gaseous Ag(hfac)(C2Me2), C2Me2: 2-butyne, hfac: hexafluoroacetylacetonato | PBE0-D3(BJ) | Ag-O bond length (central atom to ligand): 2.202 angstrom | Ag-C bond length (central atom to ligand): 2.205 angstrom | IAO atomic charge at the Ag centre: 0.80 e | net Bader charge on the Ag center: 0.65 e
gaseous Ag(OH), name: hydroxosilver | ωB97X-D3(BJ) | silver–oxygen distance: 2.014 angstrom
gaseous Ag(acac), acac: acetylacetonato | PBE0-D3(BJ) | Ag-O bond length (central atom to ligand): 2.173 angstrom | IAO atomic charge at the Ag centre: 0.75 e | net Bader charge on the Ag center: 0.70 e
gaseous Ag(hfac), hfac: hexafluoroacetylacetonato | PBE0-D3(BJ) | Ag-O bond length (central atom to ligand): 2.201 angstrom | IAO atomic charge at the Ag centre: 0.79 e | net Bader charge on the Ag center: 0.75 e